a 6-atom Ni cluster on Ir(111), lowest form found, unreacted with the surface by r2SCAN+rVV10 (remark: this method missed its lab check) → −E_form per atom of the adsorbed cluster, relative to isolated adatoms (positive = stable) 0.37 eV, energy to remove one atom from the cluster as an isolated adatom 0.64 eV, ΔE per atom relative to bulk metal 0.41 eV, cohesive energy per atom of the adsorbed cluster, including its bonding to the surface, vs. free atoms (positive = bound) 4.43 eV, binding energy relative to separate adsorbed clusters of 4 and 2 atoms (positive if bound) 1.14 eV, binding energy relative to separate adsorbed clusters of 3 and 3 atoms (positive if bound) 0.78 eV
Nb ad-cluster of 3 atoms on Pt(111), lowest-lying isomer found, unreacted with the support by r2SCAN+rVV10 (remark: this method missed its lab check; the program warned about an electronic state) → −E_form per atom of the adsorbed cluster, relative to isolated adatoms (positive = stable) -0.49 eV, energy to remove one atom from the cluster as an isolated adatom -0.52 eV, ΔE per atom relative to bulk metal 0.24 eV, cohesive energy per atom of the adsorbed cluster, including its bonding to the surface, vs. free atoms (positive = bound) 6.52 eV
a 3-atom Ir cluster on Mo(110), with half a layer of O in threefold hollows (2×1), lowest form found, including any reaction with the surface by r2SCAN+rVV10 (remark: this method missed its lab check; may include a change of the surface itself; it reacts with the surface, and a lower structure may well be missing) → −E_form per atom of the adsorbed cluster, relative to isolated adatoms (positive = stable) 0.58 eV
5-atom Ni nanocluster on W(110) with O occupying threefold hollows in a (2×1) superstructure at 50% of a monolayer, lowest-lying isomer found, unreacted with the support by r2SCAN+rVV10 (remark: this method missed its lab check; a larger cell may hold a lower, longer shape; rests on an intact structure that is metastable against reacting with the surface; the flat form isn't level) → −E_form per atom of the adsorbed cluster, relative to isolated adatoms (positive = stable) 0.10 eV, energy to remove one atom from the cluster as an isolated adatom 0.20 eV, ΔE per atom relative to bulk metal 0.86 eV, cohesive energy per atom of the adsorbed cluster, including its bonding to the surface, vs. free atoms (positive = bound) 3.98 eV, binding energy relative to separate adsorbed clusters of 3 and 2 atoms (positive if bound) -0.40 eV